Computed values

Randomly placed Mo atoms on Ir sites in Ir (space group Fm-3m) (12.0 per 100 lattice sites, atoms at rest, averaged over directions) was studied in LDA + Kubo-Greenwood on PBEsol geometries (remark: spin-orbit coupling, which is left out, would probably raise it), where its residual resistivity ρ_0 equals 21.0 micro-ohm cm and its specific residual resistivity of the defects ρ_0/c equals 1.7 μΩ cm per % of sites.
Within HSE06 ΔSCF on r2SCAN geometries, a Zn atom (neighbours O at 1.94, 1.98 and 2.08 Å; H at 1.66 Å; nearest metal Zn at 2.68 Å; 1.66 Å from the defect) at an O vacancy holding one H (charge +1; as H on metal; the missing O was bonded to 1 In and 2 Zn; nearest metals Zn at 1.9 Å, Zn at 1.9 Å, In at 2.8 Å, Ga at 3.2 Å and Ga at 3.4 Å) in a-In–Ga–Zn–O with cation ratio In:Ga:Zn = 1:1:2 (remark: not checked against measurements; a learned potential made the glass; without the cell's charged background, about 0.2 eV higher per unit of positive charge) is found to have a ΔBE(Zn 2p) relative to the Zn mean in the defect-free film of 0.60 eV.
Within DD-PBE0 on HSE06 geometries, a substitutional Tc impurity at the Hf site in m-hafnium dioxide (charge 0, spin 3/2, about C1 symmetry, nucleus: O with 1 Tc at 2.02 Å and 2 Hf at 2.10 to 2.16 Å, 2.02 Å from the atom with the most spin) is found to have an isotropic ¹⁷O HFCC of 0.32 MHz, an anisotropic ¹⁷O hyperfine coupling constant b (A∥ = a + 2b) of 2.82 MHz, an electric quadrupole interaction constant eQV_zz/h of O-17 of -3.81 MHz and a Voronoi spin population of the atom of 0.090 electrons.
Within HSE06 on r2SCAN+rVV10 geometries, AlN with dual cation substitution by Mg (16.7%) and Ti (16.7%) in the layered-hexagonal (h-BN-type) phase, layers held planar (pinned to the wurtzite polymorph's (0001) surface mesh, biaxial in-plane strain of 0%, cation disorder from a single Al32Mg8Ti8N48 SQS) (remark: this method missed its lab check) is found to have a theoretical energy band gap (counting any defect levels) of 1.45 eV.
A free-standing 0.69 nm thick (100) film of Ni (space group Fm-3m) (4 atomic layers, 300 K, current along [011], by projection on atomic spheres) was studied in PBEsol, where its relative contribution of atomic layer 1 from the top to the ballistic conductance equals 27.2 % and its relative contribution of atomic layer 2 from the top to the ballistic conductance equals 22.8 %.
Within r2SCAN, Cd substituting for Al at an a-type threading edge dislocation (TED) in aluminium nitride (space group P6_3mc) (Burgers vector 1/3⟨11-20⟩, line along [0001], glide plane (1-100), core structure: 4 ring, one defect per 10.0 Å of line) (remark: not checked against measurements) is found to have a Fermi level above the bulk VBM at which the defect at the core changes between charge states 0 and -1 of 0.92 eV and an ε(0/-1) − E_VBM in the bulk of 0.66 eV.
An O atom (bonded to 3 Ga; 2.73 Å from the defect) at an O vacancy holding one H (charge +1; as H on metal; the missing O was bonded to 2 Ga and 1 Zn; nearest metals Ga at 1.7 Å, Zn at 2.0 Å, Ga at 2.5 Å, Ga at 2.8 Å and Ga at 3.2 Å) in Ga-Zn-O in the amorphous phase (Ga:Zn at. ratio 5:1) was studied in r2SCAN (remark: not checked against measurements; a learned potential made the glass; without the cell's charged background, about 0.2 eV higher per unit of positive charge; with the core hole its sign may differ), where its initial-state O 1s core-level binding energy shift relative to the O average in the defect-free film equals 0.30 eV and its initial-state contribution to the O 1s binding energy shift, referenced to the same atom with no defect present equals 0.07 eV.
Within rev-vdW-DF2, the decomposition of Si2Cl6* to SiCl2SiCl3* + Cl* over silicon-terminated TaSi2(10-12) with preadsorbed iodine (5.2 atoms/nm²) (surface cell area 1.53 nm²) (remark: this method missed its lab check on clean surfaces' barriers; the saddle has no imaginary mode on a rigid slab; it binds differently on the clean surface) is found to have an E_TS(covered) − E_TS(clean), both relative to the gas phase of 1.03 eV.
TS2 for aqueous cleavage of the Hf-O bond of Hf(OH)2F-OHf(OH)3 (HfO2 cluster model) by H2O2 with its O-O bond intact (3 further explicit waters, etchant at 1 mol/L, a path on which the metal first binds the new group; at this point: H transfer) was studied in B3LYP-D4/C-PCM, where its imaginary-mode frequency ν_i (magnitude) equals 63 cm⁻¹.
Within rev-vdW-DF2, the band of the bend of OH bonded to two Zr (mixed with the antisymmetric Zr-O stretch of OH bonded to two Zr; the 3rd highest in wavenumber of 4 such; 4 modes per cell) on hydroxylated (001) face of monoclinic-phase ZrO2 with bridge-bonded OH at an areal density of 7.5 nm⁻² (cell area 1.1 nm²) (remark: such values missed their lab check in r2SCAN+rVV10; less sure, as it couples to atoms that were held) is found to have a harmonic vibrational frequency (intensity-weighted average) of 579 cm⁻¹.
Within r2SCAN, H_O (one H on an O site) in amorphous In-Si-Zn oxide with In:Si:Zn = 3:1:2 (+1 charge state, H–In bond lengths 1.88 Å and 2.05 Å, shortest H···O distance 2.67 Å) (remark: a learned potential made the glass; this method's wavenumbers just missed their lab check) is found to have a wavenumber of the stiffest harmonic H mode of 1316 cm⁻¹ and a QTAIM charge of H of -0.47 e.
the aqueous conversion of [Mn(C6H5O7)(OH)(H2O)4]²⁻ (distorted octahedral, sextet, ligand bound by 1 carboxyl O, protonated at alcohol O) to [Mn(C6H5O7)(OH)]²⁻ (tetrahedral, sextet, ligand bound by 1 alcohol OH and 2 carboxyl O, protonated at coordinated alcohol O) (balanced by liquid water; ligand, in any protonation state: citrate) was studied in LC-ωPBE-D3(BJ)/SMD//B3LYP-D4 with no outer waters (remark: not checked against measurements), where its standard Gibbs free energy change at 25 °C equals -53.1 kJ/mol.
Within HISS, the Zr_Si-O_i complex in alpha-quartz silicon(IV) oxide (μ_tot(q = 0) = 0 μB, μ_tot(q = -1) = 1 μB) (remark: a lower electronic state was found; such values missed their lab check) is found to have a structural relaxation energy of the q = 0 state from the atomic positions of the q = -1 state of 3.28 eV and a structural relaxation energy of the q = -1 state from the atomic positions of the q = 0 state of 5.27 eV.
A Zn atom (bonded to 3 O; 3.34 Å from the defect) at an O vacancy with one H 2.9 Å away (charge -1; as H on metal; the missing O was bonded to 1 Ga and 2 Zn; the metals nearest to the vacant site are Ga at 1.5 Å, Zn at 1.7 Å, Zn at 1.8 Å, Zn at 2.7 Å and Ga at 3.3 Å) in amorphous In-Ga-Zn oxide (In:Ga:Zn = 1:3:6) was studied in LAK on r2SCAN geometries (remark: such values missed their lab check; a learned potential made the glass; metals trap two of the electrons, and in HSE06 such forms are almost never as stable as charge +1), where its ⁶⁷Zn quadrupole coupling C_Q (eQV_zz/h) equals 57.4 MHz.
Within rev-vdW-DF2//r2SCAN+rVV10, the etch step F2(g) → F (on a further Br) + F (on the site's neighbour Br), with the surface's Si-Br parted (the first reaction of F2 near the Si-Si back bond of (*Si)2SiBr2; once the site has reacted with 1 Br2) on Si(100)-(2×1), with one Br on each dimer atom (1.18 nm² cell) (remark: not checked against measurements; includes the strain of a crowded layer; one ligand starts as a bridge to another atom) is found to have a pre-reaction adsorption energy (negative = favorable) of -0.33 eV and a product energy minus the sum of the isolated reactant energies of -2.10 eV.
chd adsorbed on Mo(110) precovered with 2.3 (Cp) per nm² (1.75 nm² cell, chd: 1,3-cyclohexadiene) was studied in rev-vdW-DF2 (remark: this method missed its lab check on clean surfaces), where its adsorption energy E_ads (negative = bound) equals -2.18 eV.